{"formula": "Fe5Ga", "sg": "No. 12", "xc": "r2SCAN", "stiffness coefficient c46 [GPa]": 23.4}
{"formula": "Cu3NiO(PO4)2", "sg": "P21/c", "xc": "r2SCAN+U", "stiffness coefficient c46 [GPa]": 1.7}
{"formula": "Sr2Bi2O2Te3", "sg": "No. 12", "xc": "r2SCAN+rVV10", "stiffness coefficient c11 [GPa]": 46.3, "stiffness coefficient c12 [GPa]": 25.6, "stiffness coefficient c13 [GPa]": 25.6, "stiffness coefficient c22 [GPa]": 82.7, "stiffness coefficient c23 [GPa]": 18.6, "stiffness coefficient c33 [GPa]": 79.7}
{"formula": "C8H22N8NiO10", "sg": "No. 2", "xc": "r2SCAN+rVV10", "stiffness coefficient c24 [GPa]": 0.4, "stiffness coefficient c25 [GPa]": 0.1, "stiffness coefficient c26 [GPa]": -8.8, "stiffness coefficient c34 [GPa]": -6.1, "stiffness coefficient c35 [GPa]": -6.5, "stiffness coefficient c36 [GPa]": 4.9}
{"formula": "Zr2S", "sg": "No. 58", "xc": "r2SCAN", "stiffness coefficient c44 [GPa]": 97.7, "stiffness coefficient c55 [GPa]": 85.4, "stiffness coefficient c66 [GPa]": 48.7}
{"formula": "Ba2RuPdGa6", "sg": "No. 166", "xc": "r2SCAN", "stiffness coefficient c11 [GPa]": 124, "stiffness coefficient c12 [GPa]": 52.0, "stiffness coefficient c13 [GPa]": 51.5, "stiffness coefficient c33 [GPa]": 115, "stiffness coefficient c44 [GPa]": 48.3, "stiffness coefficient c14 [GPa]": -18.3}
{"formula": "RhPt2Al2", "sg": "No. 65", "xc": "r2SCAN", "remark": "elastically unstable", "stiffness coefficient c11 [GPa]": 327, "stiffness coefficient c12 [GPa]": 162, "stiffness coefficient c13 [GPa]": 140, "stiffness coefficient c22 [GPa]": 336, "stiffness coefficient c23 [GPa]": 148, "stiffness coefficient c33 [GPa]": 277}
{"formula": "PdSn6Bi2", "sg": "No. 189", "xc": "r2SCAN+rVV10", "remark": "elastically unstable", "stiffness coefficient c11 [GPa]": 66.7, "stiffness coefficient c12 [GPa]": 71.5, "stiffness coefficient c13 [GPa]": 40.7, "stiffness coefficient c33 [GPa]": 77.8, "stiffness coefficient c44 [GPa]": 10.0}
{"formula": "Ca3MnP3", "sg": "No. 44", "xc": "r2SCAN", "stiffness coefficient c44 [GPa]": 32.8, "stiffness coefficient c55 [GPa]": 20.3, "stiffness coefficient c66 [GPa]": 26.0}
{"formula": "Sc7BCl12", "sg": "No. 146", "xc": "r2SCAN", "stiffness coefficient c15 [GPa]": -1.7}
{"formula": "HgC4N2H4Cl2", "sg": "No. 74", "xc": "r2SCAN+rVV10", "remark": "elastically unstable", "stiffness coefficient c11 [GPa]": 56.6, "stiffness coefficient c12 [GPa]": 10.3, "stiffness coefficient c13 [GPa]": 12.1, "stiffness coefficient c22 [GPa]": 25.5, "stiffness coefficient c23 [GPa]": 8.9, "stiffness coefficient c33 [GPa]": 33.4}
{"formula": "RuRh3Zn2", "sg": "No. 123", "xc": "r2SCAN", "stiffness coefficient c11 [GPa]": 391, "stiffness coefficient c12 [GPa]": 114, "stiffness coefficient c13 [GPa]": 196, "stiffness coefficient c33 [GPa]": 246, "stiffness coefficient c44 [GPa]": 146, "stiffness coefficient c66 [GPa]": 111}